Simulation summary

compound; space group; system; theory; remark; result
orthorhombic MnGaB (110) surface; Cmmm; 5.5-Å-thick slab; HSEsol; -; largest single-site spin moment (m_max) 3.427 Bohr magnetons
BaIrRhSi2; I-4m2; (100) surface, 6.1 Å film; BEEF-vdW; -; calculated electronic band gap 0.00 eV
tetragonal Ta3Nb4Fe; P4/mmm; niobium-site molybdenum (14-fold site), sublattice concentration 1/16; r²SCAN; -; "DOS within ~0.4 eV of EF 1.056 states/eV per atom; spin polarization near the Fermi level 2.93 %; total magnetic moment per cell 3.1 Bohr magnetons; largest single-site spin moment (m_max) 2.005 Bohr magnetons"
monoclinic MgCuInTe3 (010) surface; Cm; 4.4-Å-thick slab; r²SCAN; -; ionization potential 5.14 eV
hexagonal Ca2PtGe3; P6/mmm; germanium-site gallium, sublattice concentration 1/12; PET-OMat-S (machine-learned potential); -; substitution energy E_sub 0.12 eV
tetragonal Sr3BeN2O; P4/mmm; -; PBEsol; -; bulk modulus B 82 GPa
ScSb3Se4TeS; Pm; -; PET-OMat-S+D3(BJ) (machine-learned potential); -; ΔHf -0.61 eV atom⁻¹
orthorhombic Rb2PtTe2 (100) surface; Immm; 8.0-Å-thick slab; r2SCAN+SOC; -; calculated electronic band gap 0.00 eV
rhombohedral Ir2CoAl4 (0001) surface; R-3m; 19.9-Å-thick slab; r²SCAN; -; work function φ 4.53 eV
trigonal CaBi2O6 (11-20) surface; P-31m; 5.5-Å-thick slab; PBEsol; -; conduction band minimum below the vacuum level 6.39 eV
hexagonal Co4Ni3; P63/m; neutral cobalt vacancy defect (next to 9 Co and 3 Ni), supercell of 28 atoms; PBEsol+DMFT; -; "long-time d-shell moment in the paramagnet (maximum over sites) 1.023 Bohr magnetons; largest instantaneous d-shell magnetic moment 1.688 Bohr magnetons"
hexagonal Cd3SSe2 (10-10) surface; P63mc; 7.3-Å-thick slab; LDA; doubtful: it includes the strain energy of another functional's geometry; specific surface energy 0.39 J m-2
trigonal CaPtP; P-3m1; neutral platinum vacancy defect, 54-atom cell, chemical potentials of the pure elements; rev-vdW-DF2; doubtful: it includes the strain energy of another functional's geometry; formation enthalpy 1.61 eV
cubic Cs2TiF6 (110) surface; Fm-3m; 12.7-Å-thick slab; PET-MAD-S 1.6 (machine-learned potential); -; specific surface energy 0.19 J m-2
rhombohedral Cu3TaSSe3; R3m; -; PBEsol; -; ΔHf -0.52 eV atom⁻¹
monoclinic Na2TlFeO4; P2/m; thallium-site aluminum, sublattice concentration 1/4; r2SCAN+rVV10; -; "total magnetic moment per cell 0.000 Bohr magnetons; largest single-site spin moment (m_max) 4.043 Bohr magnetons"
orthorhombic Hg3S2Se (010) surface; Cmc21; 3.6-Å-thick slab; HISS+SOC; -; calculated direct band gap 2.008 eV
tetragonal Ba4AgIn (101) surface; P4/mmm; 7.9-Å-thick slab; SOGGA; -; calculated electronic band gap 0.00 eV
V4Pt; R-3m; (10-11) surface, 3.5 Å film; TASK; -; calculated electronic band gap 0.00 eV
hexagonal SrNiO3; P63mc; -; PBEsol; -; calculated electronic band gap 1.13 eV
tetragonal VWCr2; P4/mmm; tungsten-site bismuth, sublattice concentration 1/8; PET-MAD-S 1.6 (machine-learned potential); -; substitution energy E_sub 2.43 eV
rocksalt SrO; Fm-3m; strontium-site rubidium, sublattice concentration 1/16; SOGGA11; -; substitution energy E_sub 4.80 eV
tetragonal ordered CuS0.5Te0.5; I-42d; -; SevenNet-0 (machine-learned potential); doubtful: it relaxed to a cell whose proportions differ from the given one's by over 8%; V/N 21.2 Å³ per atom
Zr2Zn3; Fdd2; (100) surface, 9.3 Å film; HSE06; -; work function φ 3.70 eV